Simulation summary

| crystal | space group | system | method | remark | result |
|---|---|---|---|---|---|
| Y5TiZn6 | #71 | - | MACE-MPA-0 (machine-learned potential) | - | mean atomic volume 21.6 Å^3/atom |
| Ti5Al11 | #99 | under uniaxial strain of +3.6% in the [110] direction, other dimensions fixed | r2SCAN | - | average DOS within approximately ±0.4 eV of the Fermi level 0.452 states/eV per atom; total energy per atom referenced to zero strain 13.63 meV atom⁻¹; uniaxial tensile stress (negative in compression) 7.563 GPa |
| CrPd5Cu2 | I4/mmm | - | MACE-MPA-0 (machine-learned potential) | not the ground state; without LO-TO splitting | maximum zone-center phonon frequency (no LO-TO splitting) 203 cm-1 |
| Nb2MoWPt2Al10 | #42 | under 10 GPa pressure | PET-OMat-S (machine-learned potential) | - | mean atomic volume 14.7 Å^3/atom |
| TaW2 | #227 | - | PET-OMat-S (machine-learned potential) | - | ΔEf 0.06 eV/atom |
| TiWCo5RhAl4 | Pmmm | - | MACE-MPA-0 (machine-learned potential) | - | Voigt–Reuss–Hill shear modulus 51.19 GPa; polycrystalline Young's modulus (Hill) 141.7 GPa; νH 0.384; polycrystalline longitudinal sound velocity 5.809 km s⁻¹; shear sound speed (polycrystalline) 2.522 km s⁻¹; Debye temperature from elastic wave velocities 363.7 K |
| PdCoNi2Si8 | #166 | under 6 GPa pressure | r2SCAN+SOC | - | calculated bandgap energy 0.00 eV |
| CdFeIr2 | #225 | - | HSE06 | - | average DOS within approximately ±0.2 eV of the Fermi level 0.257 states/eV per atom; near-EF spin polarization 12.19 %; maximum spin magnetic moment on a single atom 3.606 μ_B |
| CdSb2 | #205 | - | PBEsol | - | mean atomic volume 28.0 Å^3/atom |
| Zn3CdSi4As6Sb2 | #1 | - | SevenNet-0 (machine-learned potential) | - | ΔEf -0.11 eV/atom |
| ZrNb2Al4 | #139 | - | SevenNet-0 (machine-learned potential) | - | mean atomic volume 18.0 Å^3/atom |
| RuAgCu2 | #10 | biaxial ε∥ = +2.4%, (001) plane | r2SCAN | - | calculated bandgap energy 0.00 eV |
| C10H10Cl2ZnN6O2 | #2 | using the C10H10Cl2HgN6O2 cell parameters | rVV10 | doubtful | harmonic mean of the directional hole effective masses 4.019 m_0 |
| BeCaO2 | #122 | biaxial ε∥ = +1%, (001) plane | DD-PBE0 | - | calculated min. direct gap 7.514 eV; median photon energy of the optical transitions 12.64 eV |
| NaAgMnTe2 | #8 | under 0.5 GPa pressure | HSE06 | - | calculated bandgap energy 1.82 eV |
| ScIrFeB2 | #119 | - | r2SCAN+rVV10 | - | ΔEf -0.61 eV/atom |